According to PBE+D3(BJ), HfTiS4 [P-3m1] has a K_0 of 42 GPa.
According to PBE, LiInTe2 [R3m] has a K_0 of 26 GPa.